Calculated properties

Compound & System & Theory & Remark & Result \\
\hline
α-cristobalite SiO2(101) with 4.9 single silanols per nm² & etch step F2(g) → F (near the surface, with no covalent bond to it) + F (on the site's own Si), with none of the surface's bonds parted, where F isn't free, but shares its unpaired electron with O, 2.1 Å away (the first reaction of F2 near the Si-O back bond of (*O)3SiF), 1.63 nm² cell & rev-vdW-DF2//r2SCAN+rVV10 & not checked against measurements & E_ads before reaction (negative = bound) -0.15 eV \\
splitting of chemisorbed HCHO into adsorbed CH2 and an oxygen adatom on Al-terminated Al3Ta(110) & - & RPBE//rev-vdW-DF2 & not checked against measurements & ΔE_rxn (species adsorbed separately) -1.46 eV \\
the reaction Ru(cyclo[CH2CHCHCHCHCH])* → Ru* + cyclo[CH2CHCHCHCHCH]* on Ru(0001) precovered with 9.8 O per nm² & 1.02 nm² cell & optB88-vdW//rev-vdW-DF2 & the same calculation in rev-vdW-DF2 missed its lab check on clean surfaces' barriers; the barrier may be too high, as the path starts above the reactants' lowest state; the layer rearranges into a higher form than its reference, and a lower one may exist; DFT didn't follow the whole path & forward activation barrier from the adsorbed reactant 2.85 eV \\
SnClI + Cl⁻ channel of DEA to gaseous SnCl2I & - & ωB97M-V//ωB97X-D3(BJ) & not checked against measurements & thermochemical reaction threshold ΔE(0 K) -1.57 eV \\
hydroxylated (-111) surface of monoclinic HfO2 with 2.3 terminal and 2.3 bridging OH groups per nm² & F atom (bonded to C; one of 3 alike) of intact adsorbed CF4, coverage 0.76 per nm² & r2SCAN+rVV10 & - & F–C bond length 1.32 Å; Δz above the uppermost heavy atom of the adsorbate-free surface 1.8 Å \\
initially bare a-InGaZnO4 after replacement of 7.7 O/nm² with F (2 F per O replaced) & removal of one surface atom as ZnF2(g), 1.16 nm² cell & rev-vdW-DF2//r2SCAN+rVV10 & not checked against measurements; a rebuilt layer, which a real surface needn't reach; an upper bound; one patch of a glass that a learned potential made & energy required for removal at the least strongly held site found, any ligands being taken from the surface 2.92 eV \\
surface-bound AlH2(CH3) on aluminum-terminated θ-CuAl2(001) & - & detailed balance with unit sticking on optB88-vdW//rev-vdW-DF2 & the same calculation in rev-vdW-DF2 missed its lab check on binding energies & log10(kd/s⁻¹) for desorption at 200 °C -2.0; log10(kd/s⁻¹) for desorption at 300 °C 1.3; log10(kd/s⁻¹) for desorption at 400 °C 3.6 \\
one Li atom on free-standing single-layer trigonal-prismatic (1H) MoS2 with one top-face S vacancy, at 2% biaxial tensile strain & - & r2SCAN+rVV10 & not checked against measurements; assumes that the spin changes freely & activation energy for passing through the sheet from above, starting from the landing site 4.18 eV; Ea for penetration of the sheet from below, from the landing site 4.17 eV \\